DFT results

* MgInCrO4 (P4122): r2SCAN+U phonon free energy F$_{ph}$(50 K) 72 meV atom⁻¹, phonon free energy F$_{ph}$(100 K) 71 meV atom⁻¹, phonon free energy F$_{ph}$(200 K) 64 meV atom⁻¹, phonon free energy F$_{ph}$(298 K) 51 meV atom⁻¹, phonon free energy F$_{ph}$(600 K) -25 meV atom⁻¹, phonon free energy F$_{ph}$(1000 K) -181 meV atom⁻¹
* AgBaGeLiS$_{4}$ (I$\bar{4}$): DFT (r2SCAN) average on-site harmonic force constant for lithium 36 N/m, average on-site harmonic force constant for silver 37 N/m, average on-site harmonic force constant for barium 68 N/m, average on-site harmonic force constant for germanium 267 N/m, average on-site harmonic force constant for sulfur 120 N/m
* Mg2NbVO6 (R3): r2SCAN+U and HSE06 strongest infrared line wavenumber 205 cm^-1, highest infrared intensity among the vibrational modes 2474 km/mol, combined IR intensity of all vibrational modes 12282 km/mol, highest polar longitudinal optical phonon frequency 808 cm^-1
* Rb2SnSi3O9 (P63/m), at 600 K: DFT (r2SCAN) lattice heat conductivity 1.5 W/m-K, isotopically pure lattice thermal conductivity 1.5 W/m-K, lattice thermal conductivity of a polycrystal with 100 nm grains 1.4 W/m-K, lattice thermal diffusivity (D$_{lat}$) 0.60 mm²/s, C$_{V}$ 2.55 MJ/(m³ K), heat-capacity-weighted anharmonic phonon linewidth as a percentage of frequency 5.5
* BrH$_{2}$Sc (R$\bar{3}$m): r2SCAN+rVV10 average on-site harmonic force constant for scandium 172 N/m, average on-site harmonic force constant for hydrogen 66 N/m, average on-site harmonic force constant for bromine 99 N/m
* HLiO$_{3}$PTl (C2): r2SCAN and r2SCAN+rVV10 static dielectric constant κ 11.4
* O$_{12}$PdSr$_{4}$Ti$_{3}$ (P$\bar{1}$): DFT (r2SCAN) electronic part of the relative permittivity (ε$_{el}$) 6.61, ε$_{0}$ − ε$_{∞}$ 231, n 2.57, linear birefringence 0.035, sub-gap reflectivity R 0.194, clamped-ion polarisability 37.1 Å³ per formula unit
* ordered BaSe$_{0.8}$S$_{0.2}$ (Immm), holes: r2SCAN+SOC Seebeck coefficient S at T = 300 K and doping concentration 1e+18 cm⁻³ 549 μV K⁻¹, Seebeck coefficient S at T = 300 K and doping concentration 1e+19 cm⁻³ 353 μV K⁻¹, Seebeck coefficient S at T = 300 K and doping concentration 1e+20 cm⁻³ 175 μV K⁻¹, Seebeck coefficient S at T = 300 K and doping concentration 1e+21 cm⁻³ 74 μV K⁻¹
* KSb(PO4)2 (R-3), at 300 K: DFT (r2SCAN) a-axis lattice thermal conductivity of a single 100 nm grain 2.3 W/m-K, single-grain lattice thermal conductivity κ$_{l}$ (b axis, 100 nm grain) 2.3 W/m-K, κ$_{L}$ ∥ c (within one 100 nm grain) 0.62 W/m-K
* Bi$_{2}$GeO$_{5}$ (Cmc2$_{1}$), Ge 3d5/2 core level: hybrid DFT (HSE06) core-level binding energy referenced to the VBM 28.98 eV
* FeLaO$_{6}$SnSr (Pc): r2SCAN+U and HSE06 (remark: signs depend on the cell's orientation) piezoelectric tensor component e$_{11}$ -0.36 C/m², piezoelectric tensor component e$_{12}$ -0.14 C/m², piezoelectric tensor component e$_{13}$ 0.10 C/m², piezoelectric tensor component e$_{15}$ -0.11 C/m², piezoelectric tensor component e$_{24}$ 0.11 C/m², piezoelectric tensor component e$_{26}$ -0.07 C/m²
* C$_{2}$N$_{4}$SrZn (Cmcm), electrons: r2SCAN+SOC Seebeck coefficient S at T = 900 K and doping concentration 1e+18 cm⁻³ -649 μV K⁻¹, Seebeck coefficient S at T = 900 K and doping concentration 1e+19 cm⁻³ -451 μV K⁻¹, Seebeck coefficient S at T = 900 K and doping concentration 1e+20 cm⁻³ -256 μV K⁻¹, Seebeck coefficient S at T = 900 K and doping concentration 1e+21 cm⁻³ -93 μV K⁻¹
* Ga$_{2}$Mg$_{2}$N$_{4}$Sr (Cm), holes: r2SCAN+SOC Seebeck coefficient S at T = 600 K and doping concentration 1e+18 cm⁻³ 812 μV K⁻¹, Seebeck coefficient S at T = 600 K and doping concentration 1e+19 cm⁻³ 614 μV K⁻¹, Seebeck coefficient S at T = 600 K and doping concentration 1e+20 cm⁻³ 416 μV K⁻¹, Seebeck coefficient S at T = 600 K and doping concentration 1e+21 cm⁻³ 224 μV K⁻¹
* BaSeS2 (P-421m): r2SCAN+SOC ratio of electrical conductivity to relaxation time at 900 K without doping 0.00042 ×10¹⁸ per Ω m s
* LaRuGe (P4/nmm): DFT (r2SCAN) max. phonon frequency 246 cm^-1, mean vibrational frequency 145 cm^-1, Debye temperature Θ$_{D}$ based on the mean phonon frequency ⟨ω⟩ 278 K, maximum phonon gap 22 cm^-1, vibrational zero-point energy 26.9 meV atom⁻¹, specific heat at constant volume at 298 K 0.228 kJ/(kg K)
* NiO$_{4}$SnZn (Imma): r2SCAN+U ΔE$_{hull}$ 7 meV atom⁻¹, crystallographic density D$_{x}$ 6.39 g/cm³, DFT+SOC formation energy -1.693 eV atom⁻¹
* Ag$_{2}$HgS$_{4}$Si (Pmn2$_{1}$): HSE06+SOC ratio of electrical conductivity to relaxation time at 900 K without doping 0.00017 ×10¹⁸ per Ω m s
* HNa$_{2}$O$_{4}$P (P2$_{1}$/c): DFT (r2SCAN) Na a-axis RMS displacement at 298 K 0.130 Å, rms vibrational amplitude of Na in the b direction at 298 K 0.120 Å, rms thermal displacement of Na atoms parallel to c at 298 K 0.134 Å, H a-axis RMS displacement at 298 K 0.156 Å, rms vibrational amplitude of H in the b direction at 298 K 0.150 Å, rms thermal displacement of H atoms parallel to c at 298 K 0.158 Å
* In$_{4}$MnS$_{8}$Zn (Cm): r2SCAN+rVV10 max. phonon frequency 392 cm^-1, maximum longitudinal phonon frequency at the Gamma point 392 cm^-1, mean vibrational frequency 196 cm^-1, Debye temperature Θ$_{D}$ based on the mean phonon frequency ⟨ω⟩ 376 K, maximum phonon gap 0 cm^-1, vibrational zero-point energy 36.4 meV atom⁻¹
* AgInO$_{8}$S$_{2}$ (C2/m), holes: r2SCAN+SOC (remark: The holes are so heavy that they may hop rather than move in bands, which the calculation assumes) Seebeck coefficient S at T = 600 K and doping concentration 1e+18 cm⁻³ 811 μV K⁻¹, Seebeck coefficient S at T = 600 K and doping concentration 1e+19 cm⁻³ 613 μV K⁻¹, Seebeck coefficient S at T = 600 K and doping concentration 1e+20 cm⁻³ 414 μV K⁻¹, Seebeck coefficient S at T = 600 K and doping concentration 1e+21 cm⁻³ 211 μV K⁻¹
* OSeSrZn (P6$_{3}$mc), holes: r2SCAN+SOC Seebeck coefficient S at T = 900 K and doping concentration 1e+18 cm⁻³ 668 μV K⁻¹, Seebeck coefficient S at T = 900 K and doping concentration 1e+19 cm⁻³ 471 μV K⁻¹, Seebeck coefficient S at T = 900 K and doping concentration 1e+20 cm⁻³ 283 μV K⁻¹, Seebeck coefficient S at T = 900 K and doping concentration 1e+21 cm⁻³ 130 μV K⁻¹
* Mg2ZnSeS2 (Cmc21): DFT (r2SCAN) powder SHG coefficient 2.09 pm/V, maximum SHG coefficient d for parallel pump and harmonic polarizations 3.54 pm/V, Miller's rule coefficient Δ 0.051 pm/V
* AlCuPt$_{2}$ (P4/mmm): PBEsol+SOC resistivity temperature coefficient α at 300 K 0.35 % per K, electrical resistivity at 77 K 2.5 μΩ·cm, 300 K resistivity of a 8 nm line along the most conductive of the three axes 30 μΩ·cm, current-weighted electron mean free path at 300 K 18 nm, transport relaxation time τ$_{tr}$ (Drude model, 300 K) 25 fs, electronic heat conductivity λ$_{e}$ at 300 K by the Wiedemann–Franz–Lorenz law 56 W/m-K
* ordered Sc$_{2}$Te$_{2.5}$Se$_{0.5}$ (C2/m): r2SCAN+rVV10 Sc root mean square displacement (1D RMSD) at 298 K 0.102 Å, Te root mean square displacement (1D RMSD) at 298 K 0.102 Å, Se root mean square displacement (1D RMSD) at 298 K 0.090 Å